First-principles data

WC predicts that Sb substituting for Ti in a sheet of TiTe2 (25% Sb) has a density of states within about 0.4 eV of the Fermi level of 0.477 states/eV per atom. PBEsol predicts that the tantalum tungsten nitride TaW2N3 in R32, No. 155 has a density of states within about 0.4 eV of the Fermi level of 0.444 states/eV per atom.